Calculated properties

compound & space group & case & method & result \\
\hline
SrAl$_2$S$_4$ & I422, no. 97 & on the lattice of BaAl2S4 & HSE06 hybrid DFT & theoretical bandgap energy 4.67 eV \\
SnGe$_7$Si$_4$ & P3m1, no. 156 & - & DFT (PBEsol) & bulk modulus K 72 GPa \\